First-principles data

With rev-vdW-DF2, we obtain for the band of the Si-O stretch of OH bonded to Si (mixed with the motion of the slab's own bonds; bend of OH bonded to Si; the higher in wavenumber of 2 such; one mode per cell) at the reacting site before the step B-O-H* + Hf(NMe2)4 → B-O-Hf(NMe2)3* + HNMe2 (earlier: BCl3 binds at O-H and loses Cl as HCl, then H2O replaces the grafted group's Cl with OH, releasing HCl (twice)) on α-cristobalite SiO2(101) slab bearing 4.9 single silanols (≡Si-OH) per square nanometer of surface (1.6 nm² per periodic cell) an average length of the stretching bonds of 1.621 Å.